Computed values

[DFT (PBEsol)] AlP in P4_2/mnm, #136 (remark: without LO-TO splitting): highest-frequency Γ mode without LO–TO splitting = 460 cm-1
[HISS] CdZn4S3Te2 in R3m, #160, -1.5% biaxial strain in the (11-20) plane: V/N = 23.7 Å^3/atom
[HSE06 hybrid DFT] Ta2Nb2AsN3 in Pmm2: V/N = 12.2 Å^3/atom
[HSE06 hybrid DFT] In3Ga2P3Bi2 in R3m, #160: V/N = 28.4 Å^3/atom